DFT results

rev-vdW-DF2 predicts that neutral W on the Ta site (W_Ta) (site 1 of 2) in trigonal Ta2WMoS8 [#156] (pure-element reservoirs, 48-atom supercell) (remark: doubtful: it includes the strain energy of another functional's geometry) has an E_f of 0.69 eV. optPBE-vdW gives a neutral Co vacancy (V_Co) in orthorhombic CoGeTe [#61] (pure-element reservoirs, 24-atom supercell) (remark: doubtful: it includes the strain energy of another functional's geometry) an E_f of 1.77 eV. mBEEF gives a neutral Ir vacancy in Ca2IrB [R3m] (28-atom cell, from the pure elements) (remark: doubtful: it includes the strain energy of another functional's geometry) an E_f of 2.05 eV. SCAN predicts that neutral Al on the Nb site (Al_Nb) in cubic MgNbRuAl [#216] (pure-element reservoirs, 32-atom supercell) (remark: doubtful: it includes the strain energy of another functional's geometry) has an E_f of 0.79 eV. mBEEF gives neutral Pt on the Sn site (Pt_Sn) in trigonal HfSnPtS6 [#156] (pure-element reservoirs, 36-atom supercell) (remark: doubtful: it includes the strain energy of another functional's geometry) an E_f of -0.26 eV. vdW-DF predicts that a neutral native Al interstitial (Al_i) in cubic BaAgAlH6 [#216] (pure-element reservoirs, 36-atom supercell) (remark: doubtful: it includes the strain energy of another functional's geometry) has an E_f of 1.53 eV. GGA-PBEsol predicts that neutral Y on the Pt site (Y_Pt) in tetragonal YRhPt2 [#123] (pure-element reservoirs, 32-atom supercell) has an E_f of 0.16 eV. GGA-PBEsol predicts that a neutral Si vacancy (V_Si) (site 1 of 8) in rhombohedral SiGe [#160] (48-atom simulation cell, Si-rich chemical potentials) (remark: doubtful) has an E_f of 2.11 eV. r²SCAN predicts that neutral In on the Al site (In_Al) (site 2 of 2) in monoclinic InGaAlP3 [#6] (pure-element reservoirs, 24-atom supercell) has an E_f of 0.78 eV. HSE predicts that neutral Te on the Zn site (Te_Zn) (site 5 of 8) in trigonal Zn8S5Se2Te [#156] (pure-element reservoirs, 48-atom supercell) (remark: doubtful: it includes the strain energy of another functional's geometry) has an E_f of 4.15 eV. MACE-MPA-0 (machine-learned potential) predicts that a neutral native Se interstitial (Se_i) in tetragonal RbNaSe [#129] (pure-element reservoirs, 24-atom supercell) has an E_f of 0.51 eV. HSE gives neutral Cu on the Mn site (Cu_Mn) in hexagonal MnCu4In [#186] (pure-element reservoirs, 36-atom supercell) (remark: doubtful: it includes the strain energy of another functional's geometry) an E_f of 0.71 eV.